Simulation summary

The (1 0 1) facet of AuTl₂ (space group I4/mcm, No. 140) (d_slab = 6.7 Å) was studied in DFT-r2SCAN, where its WF equals 3.74 eV.
Within WC, a (010) film of HfWO4 (about 10 Å thick ({110} on the underlying tetragonal axes)) is found to have a WF of 3.61 eV.
A bromine atom occupying a selenium lattice site (Br_Se) (site 3 of 4) in a sheet of Sb₃GaSe₄Te₂ (1 out of 8) was studied in PBEsol+D3(BJ) (remark: doubtful), where its WF equals 4.51 eV.
A sheet of Pt₃Te₂ (space group I4/mmm, No. 139) (layer number N = 1) was studied in PBE+D3(BJ), where its WF equals 3.72 eV.
The (1 1 0) facet of EuS (europium(II) sulfide) (space group Fm3̄m, No. 225) (d_slab = 12.1 Å) was studied in DFT-PBEsol, where its WF equals 2.57 eV. As measured, EuS (cubic, Fm-3m) has a work function of 3.3 eV.
Within RPBE, a (001) film of PdAl (roughly 7 Å in thickness, outermost Al sites occupied by Pt) is found to have a WF of 4.55 eV.
Within DFT-PBEsol, the (1 1 0) facet of MnAl (manganese aluminum) (space group P4/mmm, No. 123) (d_slab = 11.6 Å) is found to have a WF of 4.63 eV.
Within DFT-PBEsol, a (100) film of MoSi₂ (molybdenum disilicide) (roughly 8 Å in thickness, outermost Mo sites occupied by V) is found to have a WF of 4.70 eV.